Simulation summary

Compound  Space group  Case  Functional  Remark  Result  expt.
AgNiO2  C2/c  (001) surface, slab thickness = 7.4 Å  DFT-r2SCAN  -  γ_surf 0.7 J m⁻²  -
YScGa  P4/nmm  -  GAM  -  electronic density of states near the Fermi level (within about 0.4 eV) 1.340 states/eV per atom  -
Ni3InSn2  P6/mmm  lead incorporated on the indium sublattice (Pb_In), substitution level 1/6  MACE-MPA-0 (machine-learned potential)  -  energy of substitution 0.6 eV  -
Y8Ru  P-62m  neutral yttrium vacancy (V_Y) (13-fold site), supercell of 27 atoms  HSEsol  -  electronic density of states near the Fermi level (within about 0.4 eV) 1.056 states/eV per atom  -
SrLaIr  P3m1  neutral La-on-Ir antisite, 27-atom cell  vdW-DF-cx  -  electronic density of states near the Fermi level (within about 0.4 eV) 0.694 states/eV per atom  -
chalcopyrite ZnSiAs2  -  lead incorporated on the zinc sublattice (Pb_Zn), substitution level 1/10  DD-RSH-CAM+SOC  -  calculated widest band gap in the vicinity of the Fermi level 0.772 eV; calculated ε(lowest unoccupied) − ε(highest occupied) 0.692 eV  undoped ZnSiAs2 (chalcopyrite, I-42d): band gap 1.7 eV (298 K)
TiRh5Zn2  I4/mmm  (100) surface, slab thickness = 9.8 Å  DFT (LDA)  -  work function φ 4.9 eV  -
Ga2STe2  Imm2  (100) surface, 8.2 Å film  DFT (LDA)  -  ionization energy 5.5 eV  -
Te4O9  R-3  -  DD-PBE0  -  calculated widest band gap in the vicinity of the Fermi level 3.837 eV; calculated ε(lowest unoccupied) − ε(highest occupied) 3.837 eV  -
CsLi2H6N3  Cmcm  cadmium incorporated on the lithium sublattice (Cd_Li), 25% Cd doping  DFT-r2SCAN  -  a-axis length 8.989 Å; b lattice parameter 11.79 Å; cell length c 5.607 Å; average nearest-neighbor distance at the 6-coordinate dopant site 2.477 Å; volumetric strain based on volume per atom 14.70 %  -
Pt7Ag5  P2/m  (100) surface, slab thickness = 11.9 Å  BLYP  -  electronic density of states near the Fermi level (within about 0.2 eV) 0.877 states/eV per atom  -
Ir3Ni  I4/mmm  (100) surface, slab thickness = 9.4 Å  MACE-MPA-0 (machine-learned potential)  -  γ_surf 2.6 J m⁻²  -
CuCrGeS4  C2/m  neutral sulfur antisite on the germanium site (S_Ge), supercell of 28 atoms  DFT-HSE06  -  calculated widest band gap in the vicinity of the Fermi level 0.954 eV; calculated ε(lowest unoccupied) − ε(highest occupied) 0.954 eV; total magnetic moment per cell 0.000 Bohr magnetons; largest atomic spin magnetic moment 2.861 Bohr magnetons  -
Ba2SrRuO6  I4/m  nitrogen incorporated on the oxygen sublattice (N_O) (6-fold site), substitution level 1/24  DFT-r2SCAN  not the ground state  electronic density of states near the Fermi level (within about 0.4 eV) 0.285 states/eV per atom; spin polarization P close to the Fermi level 92.25 %; total magnetic moment per cell 7 Bohr magnetons; largest atomic spin magnetic moment 1.229 Bohr magnetons  -
Si8CGe7  Cm  neutral hydrogen interstitial defect (H_i), relative to the pure elements, supercell of 32 atoms  DFT-r2SCAN  -  formation energy 1.4 eV  -
Sr2Ni4Ga3Sn  C222  -  DFT-r2SCAN  -  a-axis length 6.077 Å; b lattice parameter 6.114 Å; cell length c 9.872 Å  -
Zr2Co3Al  P63/mmc  (10-10) surface, slab thickness = 4.4 Å  DFT-HSE06  doubtful: it includes the strain energy of another functional's geometry  γ_surf 1.4 J m⁻²  -
Ba2Ca7  P-31m  (10-11) surface, slab thickness = 10.1 Å  DFT-r2SCAN  -  mean nearest-neighbour distance 3.902 Å; distance between the top and bottom atomic planes of the slab 9.354 Å; minimum interatomic distance 3.772 Å  -
ordered Cs0.5Rb0.5YSe2  P-6m2  (11-20) surface, slab thickness = 10.4 Å  revTPSS  -  ionization energy 4.1 eV  -
V6Ga2C  -  (101) slab, ca. 9 Å thick, in the ordered crystal's own setting  GAM  -  work function φ 4.1 eV  -
Al3PAs2  C2  (100) surface, slab thickness = 17.8 Å  HISS  -  CBM depth below vacuum 4.3 eV  -
La2ScZn  P4mm  neutral H interstitial, 32-atom cell  DFT-r2SCAN  -  electronic density of states near the Fermi level (within about 0.4 eV) 1.130 states/eV per atom  -
TaNb2As  I-4  (100) surface, 10.3 Å film  DFT-PBEsol  -  γ_surf 2.4 J m⁻²  -
Ti8C4N3O  R-3m  -  AM05  -  electronic density of states near the Fermi level (within about 0.4 eV) 0.339 states/eV per atom  -